DFT results

[GGA-PBEsol] antipolar orthorhombic (Pbca) Hf0.5Zr0.5O2 with Ga on 12.5% of the cation sites and compensating vacancies on 3.12% of the O sites, stress-free, one quasi-random Hf14Zr14Ga4O62 cell (remark: not checked against measurements): minimum pseudocubic lattice parameter = 4.994 Å, intermediate-length cell edge in the pseudocubic setting = 5.044 Å, length of the longest pseudocubic cell edge = 5.191 Å